First-principles data

hexafluoroacetylacetone (enol) adsorbed on hydroxylated anatase TiO2(001), with 4.7 terminal OH per nm², coverage 0.78 per nm², intact by r2SCAN+rVV10 (remark: the real surface's reconstruction is left out) → min. d(H···O), H-bond with surface O-H as the donor 1.81 Å, largest change in O-H bond length on adsorption -0.019 Å